{"compound": "HfRe2V2Zr", "space_group": "Imm2, #44", "system": "m/n superlattice, m = 1, n = 1", "method": "PBEsol", "average nearest-neighbor distance around Zr (CN = 16) [angstrom]": 3.070}